Simulation summary

RbHCl2 (R-3m) / HSE06 hybrid DFT / calculated Eg: 6.55 eV
Zr3Au2Zn7 (R-3m) / r2SCAN meta-GGA / volume: 16.6 Å³ per atom